Simulation summary

Task: estimate the r²SCAN result for orthorhombic SrTb<sub>2</sub>O<sub>4</sub> in Pnma, no. 62.
Answer: volumetric mass density 7.53 g/cm³ and energy relative to competing phases -5 meV/atom

Q: What does r²SCAN give for tetragonal SrNdInO<sub>4</sub> in I4mm, no. 107?
A: The volume per atom is 15.0 Å³/atom.

Task: estimate the Eliashberg theory (on r²SCAN's linear response, with PBEsol's spin-orbit correction) result for orthorhombic HfTa<sub>2</sub>C<sub>3</sub> in Immm, no. 71.
Answer: intrinsic coherence length ξ<sub>0</sub> (r²SCAN, SOC-corrected where applicable) 126 nm, product λ⟨ω²⟩ of EPC constant and mean square phonon frequency in r2SCAN, with any SOC correction 1170 meV² and r2SCAN logarithmically averaged phonon energy ħω_log, with the spin-orbit coupling correction if any 23.9 meV

Q: What does rev-vdW-DF2 give for trigonal La<sub>4</sub>Ge<sub>2</sub>I<sub>3</sub> in P-3m1, no. 164?
A: The E<sub>f</sub> is -1.23 eV/atom.